LN-type zinc metatitanate, Ir_Zn, 1 in every 8 substituted by MS0 => net magnetic moment of the simulation cell (spin only) 1 μ_B, largest single-site spin moment (m_max) 0.163 μ_B
Ba3Ru2NiO9 [P-3m1], neutral Ba vacancy (site 2 of 2), 30-atom cell by r²SCAN-L (remark: not the ground state) => net magnetic moment of the simulation cell (spin only) 14 μ_B, largest single-site spin moment (m_max) 1.804 μ_B